Within r²SCAN, Ti2Ir5ZnB2 (space group P4/mbm) is found to have an abs(m_spin) on Ti (SOC) of 0.35 μB.
Within r2SCAN+U, KLi6WO6 (space group R-3m) is found to have an abs(m_spin) on W (SOC) of 0.44 μB and a total spin mag. moment incl. SO coupling of 0.93 μB per formula unit.